We ran HSE06 on near-interfacial C-site Si in the SiO2/4H-SiC(1-100) system (site in the amorphous SiO2 film, 0.2 Å off interface 1, bonds to 1 oxygen and 3 silicon) (remark: one site in one model; one charge is only metastable; includes a wider rearrangement of the stack; this method missed its lab check) and found that its ε(+2/+1) − E_VBM, 4H-SiC is -0.22 eV, its +2/+1 transition level below the CBM of 4H-SiC is 3.35 eV, its thermodynamic charge-state transition energy (+2/+1) measured from the valence band top of amorphous SiO2 is 1.94 eV and its (+2/+1) charge transition level below the CBM of amorphous SiO2 is 5.54 eV.